We ran r2SCAN meta-GGA on monoclinic ordered Zr$_{0.25}$Ti$_{0.75}$Si [P2$_{1}$/m, No. 11] (+2.25% strain applied along the [010] axis) and found that its atomic volume is 16 Å3/atom.